At the DFT-PBEsol level, intermetallic LaCu₂Ga₂ (space group P4/nmm, tetragonal) shows a density of states within about 0.2 eV of the Fermi energy of 0.658 states/eV per atom, a G_VRH of 33.67 GPa, a Young's modulus (Voigt–Reuss–Hill average) of 90.46 GPa, an elastic modulus C11 of 165.4 GPa, an elastic modulus C12 of 40.32 GPa and an elastic modulus C13 of 84.67 GPa.